First-principles data

According to r2SCAN, Sc$_2$SiSe (R$\bar{3}$m) (uniaxially strained by -1.5% along [11$\bar{2}$0]) has a volume of 20.6 Å³ per atom.
At the PBEsol level, Sr$_4$Ir$_4$Ga$_2$SiGe (I4mm) (uniaxially strained by +2.4% along [100]) shows a density of states within about 0.4 eV of the Fermi level of 0.476 states/eV per atom, an energy relative to the unstrained cell of 5.833 meV/atom and a uniaxial stress, positive in tension of 3.425 GPa.
According to HSE06+D3, LiTlO (C2/m) has a density of 7.754 g/cm³, a mean distance to the nearest neighbour of 2.105 Å, a lattice constant a of 11.51 Å, a lattice constant b of 3.245 Å, a lattice constant c of 5.590 Å and a β of the conventional cell of 111.1 °.
At the r2SCAN level, BeCd$_6$Te$_7$ (R3) shows an energy of formation of -0.54 eV per atom.
According to SevenNet-0 (machine-learned potential), La$_5$Bi$_4$As (Immm) (remark: without LO-TO splitting) has a top optical phonon of 135 cm⁻¹.
At the HSE12s level, TaTiNbW4Cr (R-3m) (R-3m order with 0% unlike pairs) shows a computed band gap of 0.00 eV.
At the HSE06 level, BaSrCo$_4$O$_8$ (P$\bar{3}$) (uniaxially strained by +1.5% along [0001]) shows a net moment of 0.00 μB per atom.
At the MACE-MPA-0 (machine-learned potential) level, ScAl2BP4 (Imm2) shows a lowest optical phonon at the zone centre (negative if imaginary) of 49.35 cm⁻¹.
At the r2SCAN level, Co$_2$Cu$_5$Ni$_5$ (C2/m) (biaxially strained by +0.75% in the (001) plane) shows a spin polarisation near the Fermi level of -60.21 %, a largest spin moment on one atom of 2.045 μB, an energy relative to the unstrained cell of 0.778 meV/atom and a mean in-plane stress, positive in tension of 1.476 GPa.
At the r2SCAN level, Ag$_2$Bi$_2$ZrO$_4$Se$_2$ (I4/mmm) shows an onset of strong absorption (10 per μm) of 1.818 eV, a reflectance at 589 nm of 33.38 %, a refractive index at 589 nm of 3.479, a refractive index at 193 nm of 1.893 and an extinction coefficient at 193 nm of 1.888.
According to r2SCAN, Sr$_2$CrTaO$_6$ (Fm$\bar{3}$m) (without spin polarization) has a volume of 12.1 Å³ per atom.
At the SCAN level, hexagonal WSi2 (P6222) (-1% uniaxial strain along [0001]) shows a median energy of the optical transitions of 3.436 eV, an energy relative to the unstrained cell of 1.545 meV/atom and a uniaxial stress, positive in tension of -3.738 GPa.